GaAl4N5 [Immm] (at 6 GPa) was studied in evGW0@r²SCAN, where its calculated smallest valence-to-conduction band gap at the same k-point equals 5.506 eV. Within GGA-PBEsol, Ag3 Mo2 Pt3 [#38] (remark: doubtful) is found to have a room-temperature resistivity of 147 μΩ cm. Measurements on unstrained SnO2 (rutile, P42/mnm) find a highest zone-centre phonon of 782 cm⁻¹ (single crystal, B2g, Raman active). pyrite-type stannic oxide (uniaxially strained by +1% along [111]) was studied in GGA-PBEsol (remark: without LO-TO splitting), where its ω_max(Γ) equals 627 cm^-1. Ag2 Au1 Ti1 [#139] (in the unit cell of ScAuAg2) was studied in PBEsol+DMFT, where its maximum long-time d-shell magnetic moment in the paramagnetic phase equals 0.918 Bohr magnetons, its largest instantaneous d-electron local moment equals 1.846 Bohr magnetons and its quasiparticle mass renormalisation equals 1.809. Within MACE-MPA-0 (machine-learned potential), Al1 O8 Sc1 Ta2 [#44] (remark: without LO-TO splitting) is found to have an ω_max(Γ) of 826 cm^-1. Within r²SCAN0, V2WO8 [Cm] is found to have a calculated VBM–CBM gap of 3.7 eV. Within r²SCAN, LaAu2Si2 [I4/mmm] is found to have a heat of formation of -0.7 eV atom⁻¹. Within r²SCAN, L21 TiRu2Al is found to have a heat of formation of -0.8 eV atom⁻¹. Within r²SCAN, LuCuO2 [P63/mmc] (-1.5% biaxial strain in the (10-10) plane, other dimensions held) is found to have a strain energy Es of 7.679 meV atom⁻¹ and an average in-plane stress (σxx + σyy)/2 (tensile > 0) of -5.865 GPa. Within r²SCAN, Cu2 Pt3 [#166] (pressure: 16 GPa) is found to have a unit cell dimension a of 2.669 Å, a c-axis lattice parameter of 31.98 Å, a theoretical density of 17.99 g/cm3, an average nearest-neighbor distance of 2.577 Å, a d_min(Cu–first shell) of 2.575 Å and a longest Cu–X distance (X = first-shell neighbor) of 2.669 Å. Within r²SCAN, chalcopyrite-type zinc tin phosphide (+3% strain along the [110] axis, no transverse cell relaxation) is found to have a strain energy Es of 8.418 meV atom⁻¹ and an axial stress under uniaxial loading (tensile positive) of 3.863 GPa. Within HSEsol, C1 Sn3 [#166] is found to have an average volume per atom of 22 A^3/atom. ordered Mg2Si0.5Ge0.5O4 [#216] was studied in GGA-PBEsol, where its elastic stiffness coefficient c44 equals 119.0 GPa, its Hill-averaged Poisson ratio equals 0.243, its vL (polycrystal) equals 8.949 km s⁻¹, its vt (polycrystal) equals 5.213 km s⁻¹ and its Debye temperature from elastic wave velocities equals 805.6 K. Within HSE, Ca2 Hg1 O3 [#166] is found to have an average volume per atom of 16 A^3/atom. Ba4 C3 Ir2 N1 Pt2 [#69] was studied in PET-OMat-S (machine-learned potential), where its heat of formation equals -0.2 eV atom⁻¹. RhAl3 [Pmmn] was studied in r²SCAN, where its heat of formation equals -0.6 eV atom⁻¹. B1 Br2 Mg1 O3 Rb1 Zn1 [#146] (in the unit cell of KMgZnBO3Br2) was studied in PBE0, where its calculated VBM–CBM gap equals 6.4 eV. GaAlAs2 [P3m1] was studied in r²SCAN0, where its calculated VBM–CBM gap equals 2.5 eV. Within r²SCAN, Cu1 K1 Na4 O2 Se1 [#123] is found to have a minimum optical phonon frequency ω_min at the Γ point (imaginary modes negative) of 72.40 cm^-1, an average high-frequency dielectric constant of 3.332 and a mean long-wavelength refractive index of 1.825. 4H-germanium (uniaxially strained by -2.4% along [11-20]) was studied in SG4, where its minimum optical phonon frequency ω_min at the Γ point (imaginary modes negative) equals 44.71 cm^-1. Within r²SCAN, ordered Mn3In0.5Ga0.5C [#225] (uniaxially strained by +1% along [001]) (remark: without LO-TO splitting) is found to have an ω_max(Γ) of 633 cm^-1. Bi3 Ga1 Hf2 [#115] was studied in PET-MAD-S 1.6 (machine-learned potential) (remark: without LO-TO splitting), where its ω_max(Γ) equals 161 cm^-1. Within GGA-PBEsol, ordered Ga0.75Al0.25N [#215] is found to have an average volume per atom of 11 A^3/atom. Cu1 Ge3 Ni1 O8 [#8] was studied in GW (G0W0@r²SCAN), where its calculated VBM–CBM gap equals 3.6 eV.